Calculated properties

Cu3Sn4 [C2/m] was studied in SevenNet-l3i5 (machine-learned potential), where its bulk modulus equals 68 GPa.